1. amorphous InGaZnO4, O atom (neighbours Zn at 1.93 Å (which has 4 O), Zn at 1.97 Å (4 O), Zn at 2.10 Å (4 O), In at 2.10 Å (5 O); 2.32 Å from the defect) at an O vacancy holding one H (charge -1; as H on metal; the missing O was bonded to 1 Ga and 3 Zn; nearest metals Zn at 1.8 Å, Zn at 1.9 Å, Zn at 2.0 Å, Ga at 3.0 Å and In at 3.3 Å): DFT-r2SCAN (remark: such values missed their lab check; a learned potential made the glass; it may ionize in a larger cell; metals trap two of the electrons, and in HSE06 such forms are almost never as stable as charge +1; the sign means little, as η is near 1) ¹⁷O quadrupolar coupling constant C_Q 2.40 MHz, η (EFG) 1